compound	space group	system	functional	volume [Å³/atom]
Al3 Hf2 Rh1	R3̄m, No. 166	-	SCAN	16
As1 B2 Ga2 N3	Cm, No. 8	-	PBEsol	11
Lu1 Na1 O2	P6₃/mmc, No. 194	-	SCAN	13
NbCu2Zn3	P4/mmm	-	HSE12s	14
BaZn2AlSn	I4mm	-	r2SCAN+SOC	24
Ta3 W5	Cmmm, No. 65	-	EAM (force field)	17
Pb4SSe2Te	R3m	+1.5% biaxial strain in the (11-20) plane	GFN1-xTB (tight binding)	27
Ru3 Ti1	Pm3̄m, No. 221	-	optB88-vdW	14
Ga3Al2N5	Imm2	-	r2SCAN	11
Al2 Y1	P6/mmm, No. 191	ε_biax = +2% in the (0001) plane	r2SCAN	21
Cd2Mg2STe2Se	Amm2	-	vdW-DF-cx	30
Ag1 B1 Co1	P4/nmm, No. 129	-	PET-OMat-S (machine-learned potential)	11